Relaxed structures from a DFT study of these cases:
- B on Si's site with added H near the interface of SiO2 on Si(001) (model 2)
- B on Si's site near the interface of SiO2 on Si(001) (model 2)

They can include metastable forms and reference structures, such as a clean host or a free molecule. Learned potentials proposed many of the starting structures, and made any amorphous part.

A periodic cell (BH7O84Si166, charge +2), relaxed in r2SCAN:
258
Lattice="12.1738 0 0 0 12.1738 0 0.0833 -0.0539 29.9199" pbc="T T T"
H 12.119 8.173 0.06
Si 9.047 6.944 0.206
Si 7.014 10.748 0.545
Si 4.091 5.255 0.665
O 7.838 7.936 0.666
Si 0.925 0.407 0.82
O 8.585 5.579 0.946
H 3.521 1.231 1.139
Si 10.045 3.006 1.094
O 3.875 6.808 1.065
Si 11.149 7.75 1.086
Si 4.907 1.762 1.22
Si 0.006 4.091 1.219
O 2.037 11.425 1.152
Si 10.899 11.642 1.257
Si 7.308 8.844 1.942
O 2.983 9.103 1.897
Si 6.142 0.057 2.215
Si 8.723 4.588 2.24
Si 1.125 2.334 2.298
Si 4.73 3.764 2.366
Si 3.538 7.652 2.418
Si 9.915 1.147 2.487
Si 12.042 6.063 2.463
Si 10.987 9.652 2.461
Si 2.508 10.567 2.459
Si 6.729 4.271 3.539
Si 5.584 8.001 3.514
Si 7.924 0.66 3.639
Si 9.028 9.186 3.621
Si 4.351 11.499 3.619
Si 2.952 3.006 3.677
Si 1.787 6.674 3.701
Si 10.266 5.452 3.829
Si 0.627 10.22 3.829
Si 11.643 1.809 3.879
Si 6.127 6.127 4.9
Si 3.676 1.166 4.976
Si 7.305 2.476 4.993
Si 2.387 4.839 5.05
Si 9.636 7.35 5.045
Si 4.937 9.716 5.02
Si 8.488 10.991 5.018
Si 0.046 12.103 5.133
Si 10.967 3.648 5.167
Si 1.219 8.429 5.17
Si 4.288 5.479 6.307
Si 1.896 0.561 6.418
Si 5.487 1.828 6.352
Si 9.105 3.024 6.437
Si 7.856 6.704 6.406
Si 11.496 7.888 6.436
Si 3.102 9.094 6.406
Si 6.704 10.358 6.409
Si 10.329 11.537 6.405
Si 0.614 4.272 6.488
Si 6.097 0.011 7.742
Si 4.885 3.66 7.714
Si 3.683 7.27 7.746
Si 9.733 1.178 7.777
Si 1.253 2.398 7.766
Si 8.504 4.875 7.765
Si 12.141 6.093 7.822
Si 7.281 8.53 7.773
Si 10.934 9.731 7.785
Si 2.487 10.92 7.779
Si 7.912 0.562 9.135
Si 11.59 1.777 9.113
Si 3.072 3.038 9.109
Si 6.695 4.249 9.121
Si 1.835 6.721 9.12
Si 5.467 7.914 9.136
Si 9.107 9.117 9.136
Si 0.618 10.341 9.113
Si 4.299 11.575 9.127
Si 10.318 5.461 9.163
Si 2.449 4.876 10.446
Si 3.673 1.211 10.493
Si 7.305 2.394 10.461
Si 10.962 3.598 10.46
Si 6.112 6.097 10.479
Si 9.733 7.321 10.504
Si 1.221 8.544 10.5
Si 4.871 9.753 10.494
Si 8.519 10.916 10.533
Si 12.2 12.143 10.511
Si 9.143 2.946 11.808
Si 0.62 4.251 11.785
Si 4.28 5.489 11.807
Si 1.865 0.582 11.879
Si 5.503 1.801 11.853
Si 7.919 6.709 11.874
Si 11.556 7.941 11.859
Si 3.032 9.217 11.857
Si 6.67 10.316 11.9
Si 10.372 11.511 11.875
Si 8.566 4.81 13.093
Si 12.141 6.065 13.124
Si 3.641 7.346 13.1
Si 9.74 1.144 13.225
Si 1.261 2.455 13.152
Si 4.917 3.669 13.162
Si 7.347 8.526 13.302
Si 10.982 9.73 13.312
Si 6.046 12.141 13.252
Si 2.424 10.968 13.358
Si 1.794 6.763 14.387
Si 11.623 1.81 14.481
Si 3.107 3.071 14.502
Si 6.778 4.253 14.492
Si 10.332 5.415 14.481
Si 7.891 0.493 14.584
Si 5.369 7.935 14.605
Si 9.164 9.174 14.734
Si 4.28 11.565 14.733
Si 0.584 10.368 14.768
Si 2.641 5.026 15.695
Si 7.449 2.438 15.817
Si 11.065 3.623 15.831
Si 6.551 6.171 15.829
Si 9.541 7.132 15.87
Si 12.143 0.147 16.043
Si 3.638 1.319 15.975
Si 1.173 8.391 15.973
Si 4.881 9.7 16.139
Si 8.518 11 16.182
O 7.995 6.678 16.453
Si 4.369 6.391 16.625
Si 0.746 4.5 17.022
Si 5.607 1.902 17.134
Si 9.375 2.628 17.179
Si 11.573 7.284 17.185
Si 10.109 0.296 17.299
Si 3.218 8.412 17.255
Si 1.796 0.857 17.38
Si 6.779 9.992 17.56
O 0.067 5.859 17.655
O 5.449 3.421 18.144
H 2.218 11.892 18.232
O 5.999 0.898 18.328
H 6.298 3.873 18.282
Si 1.628 2.948 18.548
O 8.932 3.435 18.573
O 11.34 8.038 18.588
O 3.22 3.317 18.87
O 2.98 8.487 18.869
B 4.376 3.947 18.991
O 9.921 10.148 19.136
Si 6.042 11.614 19.061
O 6.248 7.07 19.424
O 8.811 7.854 19.439
Si 7.254 8.372 19.351
Si 10.507 11.628 19.441
Si 10.232 8.636 19.578
O 4.554 11.345 19.637
O 4.733 4.96 19.763
O 12.087 11.645 19.85
O 0.841 3.069 19.951
Si 8.965 3.191 20.191
O 7.093 11.698 20.287
O 8 1.94 20.497
Si 5.32 6.291 20.519
Si 2.911 8.288 20.484
O 10.484 2.855 20.595
H 6.966 9.152 20.575
O 9.684 -0.015 20.735
O 2.348 -0.027 20.8
O 4.027 7.173 20.914
O 1.409 7.91 20.924
O 8.333 4.438 21.007
O 10.943 8.673 21.013
Si 3.675 11.222 20.995
Si 8.166 0.438 21.079
Si 11.992 2.768 21.169
O 3.283 9.675 21.199
Si 0.771 12.066 21.181
O 0.194 1.302 21.716
Si 12.175 7.898 21.738
O 6.21 5.779 21.765
O 11.696 6.358 21.783
O 4.57 11.671 22.245
Si 7.325 4.694 22.279
O 0.646 10.958 22.314
O 12.144 3.821 22.353
H 7.941 0.355 22.52
O 6.608 3.301 22.7
Si 11.932 5.292 22.968
O 0.114 8.61 23.192
O 8.147 5.223 23.566
Si 12.201 10.187 23.584
O 4.935 1.548 23.744
O 1.088 5.769 23.719
Si 4.579 -0.02 23.791
O 10.687 10.725 23.783
O 10.711 5.36 23.998
Si 6.095 2.602 24.087
O 3.109 11.884 24.406
Si 9.342 4.8 24.603
O 9.483 3.184 24.677
O 5.687 11.391 24.661
O 8.183 10.64 24.775
O 7.297 1.825 24.853
O 5.566 6.36 24.935
O 0.934 10.481 24.894
O 5.476 3.76 25.006
O 3.201 5.203 24.972
O 6.299 8.873 24.964
Si 9.706 11.094 25.024
O 9.653 0.543 25.195
Si 1.621 5.395 25.188
Si 8.817 1.913 25.431
Si 6.712 10.379 25.373
Si 4.709 5.091 25.466
Si 2.362 10.967 25.505
O 0.929 3.978 25.611
Si 6.005 7.592 25.887
O 3.285 9.699 25.894
O 9.132 5.451 26.064
O 1.271 6.622 26.188
O 10.29 10.192 26.226
O 2.896 2.481 26.487
O 7.326 7.231 26.742
O 0.43 1.552 26.824
Si 1.359 2.904 26.757
O 4.809 7.886 26.932
O 2.138 11.765 26.887
O 8.794 2.238 27.009
O 6.663 10.521 27.002
H 3.592 2.569 27.149
O 4.699 5.131 27.081
Si 8.227 6.009 27.285
Si 3.698 8.985 27.299
O 11.987 8.493 27.486
Si 1.063 7.424 27.585
Si 11.11 9.871 27.572
Si 0.884 0.229 27.678
O 7.267 4.783 27.757
O 2.389 8.293 27.945
O 11.996 11.2 27.86
O 5.385 2.894 28.066
O 1.162 3.674 28.148
Si 5.727 4.487 28.133
O 5.475 0.277 28.272
O 4.397 10.036 28.328
Si 5.81 10.852 28.37
O 9.27 0.152 28.491
Si 8.866 1.722 28.525
O 9.116 6.569 28.523
O 0.879 6.263 28.718
O 9.985 9.783 28.762
Si 5.841 1.664 29.032
O 1.262 0.742 29.171
O 7.436 1.822 29.265
Si 1.288 4.782 29.294
O 9.858 2.644 29.407
O 5.454 5.117 29.587
Si 9.377 11.094 29.579
O 2.849 4.739 29.778

A periodic cell (BH7O84Si166, charge +2), relaxed in r2SCAN:
258
Lattice="12.1738 0 0 0 12.1738 0 0.0833 -0.0539 29.9199" pbc="T T T"
H 12.131 8.176 0.056
Si 9.055 6.934 0.185
Si 7.023 10.743 0.543
Si 4.106 5.256 0.66
O 7.851 7.928 0.655
Si 0.935 0.402 0.819
O 8.6 5.569 0.929
H 3.53 1.23 1.138
Si 10.055 3.001 1.092
O 3.9 6.809 1.062
Si 11.158 7.743 1.075
O 2.049 11.421 1.149
Si 4.917 1.76 1.218
Si 0.017 4.084 1.216
Si 10.908 11.637 1.254
Si 7.322 8.834 1.935
O 2.999 9.1 1.895
Si 6.152 0.053 2.214
Si 8.735 4.587 2.233
Si 1.136 2.33 2.298
Si 4.744 3.763 2.362
Si 3.554 7.649 2.417
Si 9.926 1.142 2.486
Si 12.054 6.06 2.457
Si 10.998 9.644 2.456
Si 2.519 10.563 2.458
Si 6.742 4.269 3.537
Si 5.599 7.997 3.514
Si 7.935 0.655 3.639
Si 9.04 9.18 3.617
Si 4.362 11.496 3.619
Si 2.965 3.005 3.675
Si 1.8 6.671 3.697
Si 10.278 5.45 3.824
Si 0.638 10.214 3.826
Si 11.654 1.805 3.878
Si 6.141 6.123 4.902
Si 3.689 1.164 4.975
Si 7.318 2.474 4.992
Si 2.4 4.837 5.049
Si 9.65 7.346 5.046
Si 4.95 9.713 5.02
Si 8.501 10.985 5.017
Si 0.058 12.098 5.132
Si 10.979 3.646 5.165
Si 1.233 8.424 5.169
Si 4.301 5.476 6.309
Si 1.909 0.558 6.418
Si 5.5 1.825 6.352
Si 9.119 3.021 6.437
Si 7.872 6.698 6.409
Si 11.511 7.883 6.438
Si 3.115 9.09 6.407
Si 6.718 10.352 6.411
Si 10.342 11.532 6.406
Si 0.627 4.268 6.488
Si 6.112 0.006 7.742
Si 4.899 3.657 7.716
Si 3.696 7.267 7.75
Si 9.747 1.175 7.778
Si 1.266 2.395 7.769
Si 8.52 4.869 7.771
Si 12.156 6.087 7.825
Si 7.295 8.523 7.777
Si 10.949 9.726 7.788
Si 2.499 10.918 7.781
Si 7.927 0.559 9.136
Si 11.603 1.773 9.117
Si 3.087 3.034 9.113
Si 6.708 4.245 9.126
Si 1.85 6.714 9.125
Si 5.482 7.908 9.143
Si 9.122 9.11 9.14
Si 0.631 10.339 9.118
Si 4.315 11.569 9.128
Si 10.336 5.453 9.17
Si 3.693 1.205 10.494
Si 7.319 2.39 10.465
Si 10.983 3.591 10.473
Si 2.467 4.871 10.456
Si 6.122 6.089 10.488
Si 9.747 7.312 10.509
Si 1.236 8.54 10.502
Si 4.888 9.75 10.5
Si 8.533 10.913 10.532
Si 0.037 12.141 10.52
Si 9.155 2.945 11.813
Si 0.646 4.239 11.8
Si 4.295 5.478 11.827
Si 1.887 0.573 11.878
Si 5.518 1.799 11.861
Si 7.931 6.705 11.879
Si 11.571 7.936 11.862
Si 3.049 9.204 11.86
Si 6.69 10.319 11.904
Si 10.376 11.51 11.885
Si 8.572 4.805 13.101
Si 12.162 6.062 13.128
Si 3.658 7.339 13.117
Si 9.743 1.146 13.236
Si 1.306 2.44 13.165
Si 4.936 3.657 13.188
Si 7.357 8.526 13.302
Si 10.99 9.724 13.315
Si 6.066 12.142 13.261
Si 2.439 10.956 13.354
Si 1.813 6.743 14.403
Si 11.65 1.796 14.462
Si 6.798 4.249 14.519
Si 10.343 5.419 14.474
Si 7.886 0.528 14.618
Si 3.148 3.034 14.552
Si 5.402 7.92 14.608
Si 9.171 9.168 14.738
Si 4.295 11.546 14.727
Si 0.6 10.351 14.763
Si 2.665 5.007 15.719
Si 11.105 3.621 15.79
Si 7.442 2.459 15.894
Si 6.554 6.158 15.86
Si 9.543 7.127 15.877
Si 12.172 0.135 16.024
Si 3.687 1.253 16.029
Si 1.174 8.376 15.981
Si 4.878 9.684 16.125
Si 8.533 11.014 16.177
O 8 6.685 16.469
Si 4.384 6.366 16.665
Si 0.758 4.484 17.026
Si 5.554 2.097 17.229
Si 9.446 2.639 17.157
Si 11.569 7.267 17.195
Si 10.141 0.3 17.277
Si 3.221 8.396 17.253
Si 1.803 0.843 17.387
Si 6.773 10.013 17.546
O 0.068 5.843 17.651
O 5.251 3.419 18.142
H 2.174 11.864 18.246
O 6.153 1.059 18.543
Si 1.567 2.918 18.571
O 9.179 3.453 18.586
O 11.313 7.993 18.612
O 2.981 8.506 18.865
B 4.282 3.927 18.984
O 3.062 3.34 19.099
O 9.947 10.151 19.113
Si 6.045 11.58 19.108
H 6.807 1.554 19.151
O 6.217 7.092 19.428
Si 7.217 8.385 19.377
Si 10.527 11.631 19.416
O 8.779 7.891 19.467
Si 10.219 8.638 19.585
O 4.529 11.451 19.618
O 4.591 5.029 19.7
O 0.544 2.927 19.827
O 12.088 11.663 19.878
O 7.924 1.889 20.243
Si 8.946 3.19 20.163
O 7.072 11.671 20.354
Si 5.258 6.276 20.481
Si 2.911 8.32 20.481
H 6.915 9.17 20.595
O 9.672 -0.014 20.702
O 2.333 0.023 20.825
O 10.319 2.765 20.873
O 8.23 4.397 20.945
O 4.021 7.221 20.935
O 1.404 7.97 20.927
Si 8.177 0.46 21.046
O 10.927 8.695 21.022
Si 3.657 11.276 20.994
Si 11.904 2.721 21.207
O 3.293 9.725 21.162
Si 0.76 12.076 21.217
O 6.135 5.732 21.733
Si 12.168 7.92 21.735
O 0.171 1.288 21.795
O 11.708 6.375 21.756
Si 7.258 4.664 22.241
O 4.577 11.706 22.231
O 12.21 3.848 22.289
O 0.662 10.939 22.324
H 7.982 0.564 22.487
O 6.589 3.246 22.674
Si 11.933 5.297 22.933
O 0.093 8.606 23.203
O 8.108 5.193 23.513
Si 12.196 10.183 23.594
O 1.059 5.785 23.727
Si 4.567 -0.022 23.792
O 4.901 1.55 23.776
O 10.685 10.738 23.78
O 10.676 5.327 23.92
Si 6.077 2.593 24.087
O 3.098 11.853 24.388
Si 9.31 4.79 24.553
O 5.685 11.389 24.647
O 9.455 3.176 24.659
O 8.179 10.637 24.763
O 7.277 1.816 24.859
O 5.551 6.371 24.93
O 0.922 10.47 24.909
O 5.481 3.78 24.98
O 3.189 5.203 24.955
O 6.287 8.877 24.959
Si 9.701 11.095 25.022
O 9.638 0.542 25.193
Si 1.61 5.399 25.185
Si 8.801 1.912 25.43
Si 6.708 10.38 25.367
Si 4.697 5.098 25.452
Si 2.356 10.955 25.508
O 0.919 3.982 25.61
Si 5.998 7.596 25.885
O 3.28 9.691 25.901
O 9.112 5.461 26.009
O 1.276 6.625 26.192
O 10.287 10.19 26.221
O 2.897 2.485 26.459
Si 1.363 2.906 26.749
O 7.325 7.238 26.73
O 0.432 1.555 26.824
O 4.81 7.885 26.94
O 2.142 11.771 26.881
O 8.793 2.241 27.006
O 6.662 10.525 26.994
H 3.592 2.552 27.124
O 4.688 5.123 27.068
Si 8.226 6.007 27.255
Si 3.698 8.983 27.308
O 11.989 8.493 27.482
Si 1.064 7.423 27.589
Si 11.111 9.871 27.566
Si 0.887 0.23 27.675
O 7.263 4.782 27.722
O 11.999 11.2 27.848
O 2.39 8.292 27.956
O 5.389 2.89 28.054
O 1.187 3.672 28.145
Si 5.726 4.484 28.115
O 5.48 0.276 28.27
O 4.401 10.038 28.33
Si 5.815 10.852 28.369
O 9.274 0.152 28.487
Si 8.87 1.723 28.523
O 9.117 6.555 28.499
O 0.878 6.257 28.717
O 9.989 9.784 28.757
Si 5.845 1.665 29.028
O 1.267 0.736 29.169
O 7.44 1.825 29.261
Si 1.298 4.779 29.294
O 9.864 2.643 29.404
O 5.461 5.113 29.57
Si 9.382 11.095 29.577
O 2.857 4.748 29.781

A periodic cell (BH7O84Si166, charge +1, net moment 1 μB), relaxed in r2SCAN:
258
Lattice="12.1738 0 0 0 12.1738 0 0.0833 -0.0539 29.9199" pbc="T T T"
H 12.116 8.178 0.064
Si 9.054 6.944 0.213
Si 7.016 10.745 0.549
Si 4.102 5.249 0.67
O 7.842 7.93 0.676
Si 0.928 0.404 0.82
O 8.592 5.57 0.935
H 3.518 1.228 1.133
Si 10.05 3.002 1.087
O 3.876 6.801 1.069
Si 11.153 7.749 1.093
Si 4.904 1.756 1.223
Si 0.013 4.088 1.218
O 2.036 11.418 1.153
Si 10.9 11.639 1.262
Si 7.308 8.842 1.948
O 2.978 9.095 1.901
Si 6.14 0.051 2.22
Si 8.727 4.584 2.236
Si 1.127 2.33 2.301
Si 4.733 3.757 2.371
Si 3.539 7.647 2.423
Si 9.912 1.145 2.485
Si 12.047 6.06 2.463
Si 10.983 9.648 2.468
Si 2.505 10.561 2.463
Si 6.733 4.267 3.54
Si 5.585 7.997 3.523
Si 7.923 0.657 3.644
Si 9.024 9.184 3.632
Si 4.348 11.494 3.625
Si 2.953 3.001 3.681
Si 1.787 6.666 3.709
Si 10.268 5.451 3.826
Si 0.623 10.217 3.837
Si 11.639 1.808 3.878
Si 6.127 6.12 4.904
Si 3.674 1.16 4.984
Si 7.303 2.473 4.999
Si 9.635 7.342 5.049
Si 4.933 9.71 5.026
Si 8.485 10.989 5.028
Si 2.391 4.831 5.056
Si 0.04 12.1 5.137
Si 10.97 3.65 5.166
Si 1.219 8.421 5.171
Si 4.287 5.475 6.316
Si 1.889 0.562 6.424
Si 5.483 1.826 6.36
Si 9.107 3.032 6.434
Si 7.85 6.7 6.416
Si 11.493 7.883 6.441
Si 3.095 9.09 6.414
Si 6.699 10.358 6.42
Si 10.329 11.536 6.417
Si 0.614 4.267 6.493
Si 4.882 3.656 7.725
Si 6.091 0.008 7.754
Si 9.734 1.19 7.773
Si 1.251 2.395 7.78
Si 8.501 4.872 7.773
Si 12.145 6.086 7.824
Si 3.679 7.265 7.754
Si 7.277 8.526 7.779
Si 10.935 9.72 7.793
Si 2.477 10.914 7.784
Si 7.918 0.583 9.125
Si 11.582 1.779 9.124
Si 3.067 3.039 9.123
Si 6.685 4.249 9.135
Si 1.829 6.716 9.131
Si 5.457 7.916 9.145
Si 9.103 9.118 9.142
Si 0.618 10.333 9.127
Si 4.286 11.572 9.134
Si 10.315 5.464 9.163
Si 3.667 1.204 10.502
Si 7.29 2.392 10.476
Si 10.947 3.601 10.468
Si 2.445 4.874 10.463
Si 6.104 6.099 10.486
Si 9.73 7.314 10.507
Si 1.226 8.532 10.52
Si 4.866 9.751 10.507
Si 8.525 10.942 10.507
Si 12.191 12.134 10.52
Si 9.118 2.966 11.822
Si 0.599 4.256 11.792
Si 4.27 5.488 11.825
Si 1.857 0.573 11.88
Si 5.485 1.796 11.878
Si 7.907 6.73 11.869
Si 11.546 7.949 11.869
Si 3.035 9.193 11.886
Si 6.692 10.365 11.856
Si 10.364 11.508 11.884
Si 1.253 2.448 13.142
Si 8.504 4.822 13.109
Si 12.129 6.072 13.138
Si 9.715 1.143 13.22
Si 4.911 3.667 13.18
Si 3.696 7.335 13.159
Si 7.352 8.595 13.238
Si 10.987 9.731 13.341
Si 6.034 12.126 13.271
Si 2.426 10.955 13.362
Si 1.795 6.749 14.393
Si 11.606 1.802 14.458
Si 3.079 3.054 14.503
Si 6.734 4.275 14.55
Si 10.275 5.436 14.474
Si 5.516 7.957 14.535
Si 7.87 0.528 14.603
Si 9.14 9.171 14.714
Si 0.603 10.367 14.79
Si 4.268 11.51 14.756
Si 2.59 5.005 15.702
Si 10.996 3.611 15.781
Si 7.383 2.439 15.867
Si 6.345 6.199 15.856
Si 9.402 7.117 15.882
Si 12.166 0.172 16.046
Si 3.674 1.298 15.955
Si 1.165 8.36 15.985
Si 4.848 9.576 16.122
Si 8.505 11.001 16.157
O 7.87 6.663 16.451
Si 0.639 4.5 16.951
Si 4.245 5.964 17.129
Si 11.487 7.296 17.135
Si 5.525 2.059 17.23
Si 9.348 2.626 17.167
Si 10.11 0.299 17.266
Si 3.224 8.185 17.293
Si 1.823 0.957 17.361
Si 6.741 10.018 17.525
O 12.139 5.864 17.59
O 5.271 3.475 17.979
H 2.208 12.01 18.256
O 5.915 0.955 18.361
Si 1.618 3.087 18.514
B 4.275 4.327 18.5
O 11.318 8.063 18.548
O 9.094 3.427 18.602
O 3.079 3.694 18.897
O 2.977 8.544 18.886
Si 6.024 11.659 19.023
O 9.918 10.174 19.16
Si 7.25 8.42 19.316
O 6.253 7.099 19.416
O 8.802 7.884 19.431
Si 10.512 11.658 19.416
Si 10.229 8.653 19.559
O 4.572 11.295 19.649
O 12.09 11.664 19.844
O 0.749 3.063 19.886
O 4.926 4.839 19.924
Si 8.981 3.217 20.206
O 7.106 11.727 20.235
O 7.978 1.99 20.505
H 5.003 4.085 20.529
Si 2.923 8.285 20.48
Si 5.391 6.343 20.555
H 6.956 9.179 20.555
O 9.69 0.045 20.7
O 10.449 2.878 20.771
O 2.368 12.115 20.807
O 4.031 7.139 20.888
O 1.426 7.897 20.937
Si 8.161 0.472 21.034
O 8.339 4.483 21.006
O 10.952 8.658 20.993
Si 3.694 11.191 20.997
Si 12.006 2.776 21.174
O 3.309 9.645 21.248
Si 0.786 12.074 21.164
O 0.242 1.313 21.72
Si 12.181 7.895 21.725
O 6.281 5.895 21.831
O 11.706 6.353 21.792
Si 7.368 4.75 22.287
O 0.641 10.963 22.3
O 4.585 11.661 22.252
O 0.082 3.827 22.358
H 7.935 0.359 22.477
O 6.562 3.387 22.682
Si 11.983 5.287 22.962
O 0.111 8.612 23.183
O 8.197 5.205 23.599
Si 12.212 10.19 23.566
O 4.958 1.563 23.721
O 1.123 5.798 23.728
Si 4.597 -0.008 23.782
O 10.699 10.728 23.79
O 10.77 5.335 24.011
Si 6.106 2.631 24.06
O 3.133 11.906 24.419
Si 9.402 4.792 24.623
O 9.546 3.179 24.726
O 5.704 11.417 24.673
O 7.332 1.861 24.795
O 8.195 10.634 24.777
O 5.586 6.361 24.943
O 0.953 10.482 24.878
O 5.488 3.754 25.029
O 3.222 5.205 24.991
O 6.3 8.883 24.963
Si 9.717 11.09 25.024
O 9.658 0.536 25.215
Si 1.641 5.404 25.192
Si 8.83 1.913 25.43
Si 6.721 10.389 25.369
Si 4.731 5.093 25.478
Si 2.374 10.973 25.494
O 0.952 3.983 25.612
Si 6.022 7.6 25.886
O 3.299 9.705 25.89
O 9.178 5.459 26.08
O 1.289 6.621 26.205
O 10.296 10.184 26.23
O 2.907 2.47 26.515
O 7.351 7.239 26.731
O 0.44 1.557 26.825
Si 1.37 2.909 26.76
O 4.829 7.894 26.936
O 2.139 11.758 26.885
O 8.749 2.219 27.013
O 6.677 10.523 27.002
O 4.722 5.139 27.094
H 3.608 2.603 27.161
Si 8.254 6.021 27.283
Si 3.713 8.993 27.294
O 12.004 8.497 27.496
Si 1.081 7.43 27.594
Si 11.117 9.871 27.573
Si 0.891 0.229 27.675
O 7.291 4.799 27.763
O 2.407 8.302 27.948
O 11.996 11.206 27.859
O 5.415 2.903 28.075
O 1.161 3.684 28.148
Si 5.754 4.495 28.143
O 5.493 0.283 28.271
O 4.409 10.046 28.326
Si 5.823 10.857 28.368
O 9.272 0.146 28.497
Si 8.862 1.715 28.529
O 9.131 6.588 28.526
O 0.9 6.273 28.734
O 9.994 9.78 28.766
Si 5.852 1.666 29.042
O 1.267 0.738 29.172
O 7.445 1.816 29.296
Si 1.301 4.785 29.299
O 9.865 2.642 29.396
O 5.472 5.12 29.599
Si 9.382 11.088 29.584
O 2.865 4.731 29.773
